First-principles data

* Mn2FeRh3 (P4/mmm): r²SCAN log moment slope with log volume 0.29, hydrostatic bulk modulus 190 GPa